At the r²SCAN+rVV10 level, SiBr4 adsorbed on bare Ru(0001) (coverage 0.99 per nm², intact) (remark: at best metastable, as a reacted form is lower in r2SCAN+rVV10) shows a shortest Br-Ru bond length between adsorbate and surface of 2.62 Å and a largest Δr(Br–Si) upon adsorption of 0.089 Å.